Calculated properties

A La_Zr center in ordered Hf0.5Zr0.5O2 [#7] (polar orthorhombic phase, Hf and Zr in alternate (001) planes, charge 0, spin 1/2, about C1 symmetry, nucleus: Zr with 7 O at 2.02 to 2.28 Å, 2.12 Å from the atom with the most spin) was studied in HSE06 hybrid DFT (remark: a lower, rearranged state exists; the isotropic part is numerically unsure by about 3 MHz; the isotropic part lacks core polarization), where its isotropic ⁹¹Zr hyperfine coupling a equals 15.7 MHz.
Within HSE06 hybrid DFT, the C_O-V_O complex in m-zirconia (charge +1, spin 1/2, on the O site with 4 Zr at a mean 2.21 Å and the O site with 3 Zr at a mean 2.09 Å, about C1 symmetry, nucleus: Zr with 6 O at 2.07 to 2.24 Å and 1 C at 2.38 Å, 2.38 Å from the atom with the most spin) (remark: this charge is never the stable one; the isotropic part is numerically unsure by about 3 MHz; the isotropic part lacks core polarization) is found to have an isotropic ⁹¹Zr hyperfine coupling a of -54.2 MHz.